Computed values

compound & space group & functional & net magnetic moment [μB per atom] \\
\hline
AuVS2 & P6_3/mmc, #194 & DFT-r2SCAN & 0.0 \\